{"formula": "AsGePSi", "sg": "R3m, rhombohedral", "xc": "r²SCAN+rVV10", "ρ_calc [g/cm3]": 3.84, "atomization energy per atom [eV per atom]": 3.92}
{"formula": "CsNa4Ba intermetallic", "sg": "F-43m, cubic", "xc": "r2SCAN meta-GGA", "formation energy from the elements [eV per atom]": 0.03}
{"formula": "ordered Ga0.2Al0.8As", "sg": "R3m, rhombohedral", "xc": "HSE06 hybrid DFT", "average volume per atom [Å^3/atom]": 22.9}
{"formula": "K7Sr2Te3 (potassium strontium telluride)", "sg": "P-3m1, trigonal", "xc": "r²SCAN+rVV10", "ρ_calc [g/cm3]": 2.01, "formation energy with respect to competing phases [meV atom⁻¹]": 95, "atomization energy per atom [eV per atom]": 2.37}
{"formula": "Cu5Al9TiS20 (copper aluminum titanium sulfide)", "sg": "Cm, monoclinic", "xc": "r2SCAN meta-GGA", "shear elastic modulus [GPa]": 37, "Young's modulus [GPa]": 97}
{"formula": "SrNiH3 (strontium nickel hydride)", "sg": "Pm-3m, cubic", "case": "(221) surface, no spin", "xc": "r2SCAN meta-GGA", "remark": "perhaps lowered by a distortion", "surface energy σ [J/m^2]": 0.81}
{"formula": "Ir2HfGa intermetallic", "sg": "Fm-3m, cubic", "xc": "DFT (PBEsol)", "formation energy from the elements [eV per atom]": -0.67}
{"formula": "W4B3 (tungsten boride)", "sg": "Imm2, orthorhombic", "xc": "DFT (PBEsol)", "shear elastic modulus [GPa]": 217, "Young's modulus [GPa]": 538}
{"formula": "SeSi3Te5", "sg": "P2_1/c, monoclinic", "xc": "r2SCAN meta-GGA", "net magnetization [μB per atom]": 0.00}
{"formula": "Ge3Ir2S3", "sg": "R-3, rhombohedral", "xc": "r²SCAN+rVV10", "net magnetization [μB per atom]": 0.00}
{"formula": "KSrBi2O6 (potassium strontium bismuth oxide)", "sg": "I-42m, tetragonal", "xc": "r²SCAN, for the best-conducting or the mean polarisation", "interband onset energy (interband ε₂ = 1, best-conducting or average polarisation) [eV]": 1.98, "lowest plasmon excitation energy (polarization-averaged or polarized along the best-conducting direction) [eV]": 1.60}
{"formula": "HfNb4Mo", "sg": "Pmma", "case": "(113) surface", "xc": "r2SCAN meta-GGA", "surface energy σ [J/m^2]": 2.23}
{"formula": "PaTcSn intermetallic", "sg": "P-62m, hexagonal", "xc": "r2SCAN meta-GGA", "net magnetization [μB per atom]": 0.10}
{"formula": "TiTa7 intermetallic", "sg": "R-3m, rhombohedral", "xc": "DFT (PBEsol)", "ρ_calc [g/cm3]": 15.57, "formation energy with respect to competing phases [meV atom⁻¹]": 23, "Fermi-level density of states [per eV per atom]": 1.45}
{"formula": "Cd2AuGaTe4 (cadmium gold gallium telluride)", "sg": "I-4, tetragonal", "case": "temperature: 300", "xc": "Boltzmann equation in r²SCAN+rVV10", "r2SCAN BTE mode-averaged phonon linewidth normalized by frequency at room temperature [%]": 8.08}
{"formula": "AlWO4 (aluminum tungsten oxide)", "sg": "C2/m, monoclinic", "xc": "an independent-particle absorption spectrum (r²SCAN, shifted to G0W0's gap)", "computed offset of the absorption edge above E_g [eV]": 0.10, "optical anisotropy Δn (589 nm)": 0.477, "refractive index at a wavelength of 589 nm": 2.35}